## rhombohedral AgCuO6Ta2 (R32)
MACE-MPA-0 (machine-learned potential) results
wavenumber of the lowest-lying optical phonon at the Brillouin zone centre (negative if imaginary): 51.57 cm⁻¹

## monoclinic AlCu4In3O8 (P2/m)
DFT-PBEsol results
wavenumber of the lowest-lying optical phonon at the Brillouin zone centre (negative if imaginary): 45.78 cm⁻¹

## monoclinic Ca4NbScSe8 (C2/m)
PET-MAD-S 1.6 (machine-learned potential) results
wavenumber of the lowest-lying optical phonon at the Brillouin zone centre (negative if imaginary): -158.9 cm⁻¹

## NiClI (R3m), at 4 GPa
PBE+D3(BJ) results
wavenumber of the lowest-lying optical phonon at the Brillouin zone centre (negative if imaginary): 119.5 cm⁻¹

## cubic perovskite AlLaO3
DFT-PBE results
wavenumber of the lowest-lying optical phonon at the Brillouin zone centre (negative if imaginary): 140.8 cm⁻¹

## SSe3SnTi, atomically thin sheet
PET-OMAD-S (machine-learned potential) results
wavenumber of the lowest-lying optical phonon at the Brillouin zone centre (negative if imaginary): 50.94 cm⁻¹

## MgZnO2 (P4/mmm), -1.5% uniaxial strain along [100]
DFT-PBEsol results
wavenumber of the lowest-lying optical phonon at the Brillouin zone centre (negative if imaginary): 183.8 cm⁻¹
direction-averaged optical dielectric constant: 4.255

## hexagonal PTa (P6_3/mmc), at 5 GPa
DFT-PBEsol results
wavenumber of the lowest-lying optical phonon at the Brillouin zone centre (negative if imaginary): 153.4 cm⁻¹

## In2BAlN4 (Pm)
DFT-PBEsol results
wavenumber of the lowest-lying optical phonon at the Brillouin zone centre (negative if imaginary): -407.5 cm⁻¹

## tetragonal HgTe2Zn (P-4m2), +3% biaxial strain in the (110) plane
DFT-PBE results
wavenumber of the lowest-lying optical phonon at the Brillouin zone centre (negative if imaginary): 31.53 cm⁻¹

## Na6Cl5Br (Cmmm), -1% biaxial strain in the (010) plane
DFT-PBE results
wavenumber of the lowest-lying optical phonon at the Brillouin zone centre (negative if imaginary): 61.03 cm⁻¹
direction-averaged optical dielectric constant: 2.555
direction-averaged n(0): 1.598

## cubic C3NTi4 (Pm-3m), +3% uniaxial strain along [001], other dimensions held
DFT-PBEsol results
wavenumber of the lowest-lying optical phonon at the Brillouin zone centre (negative if imaginary): 258.5 cm⁻¹